Calculated properties

(100) NbMo₂ surface (space group Fmmm, No. 69), 6.3 Å slab | PBEsol | work function φ 3.89 eV
(11-20) Li₂ZnSi₃ surface (space group P3m1, No. 156), 4.1 Å slab | PBEsol (remark: doubtful: it includes the strain energy of another functional's geometry) | surface energy σ 0.88 J/m^2
(110) ordered Ge₀.₅Si₀.₅O₂ surface (space group C222₁, No. 20), 10.0 Å slab | PBEsol | VBM depth below vacuum 8.08 eV
PdPb4 (space group Ccce) | PBE | N(E) within ~0.4 eV of EF 0.495 states/eV per atom
(11-20) InScNP surface (space group R3m, No. 160), 7.5 Å slab | PBEsol | surface energy σ 0.65 J/m^2
yttrium hexaboride (space group Pm-3m, No. 221), neutral Cᵢ, cell size N_atoms = 28 | PBEsol | N(E) within ~0.4 eV of EF 0.122 states/eV per atom
IGZO (space group R3m, No. 160), Ge_Ga, 1-in-4 replacement | r2SCAN (remark: doubtful: it includes the strain energy of another functional's geometry) | energy of substitution 2.13 eV
MgCdAsCl (space group P3m1), (11-20) surface, 6.6 Å film | PBEsol+D3 | VBM depth below vacuum 5.01 eV